the Σ3 (22-1)/(001)[1-10] asymmetric tilt grain boundary in rock-salt MgO / DFT-r2SCAN (remark: not checked against measurements) / Griffith work of fracture to the crystal's plain, relaxed surfaces 1.98 J/m² / bulk work of separation W_sep for the same planes as the GB 4.43 J/m²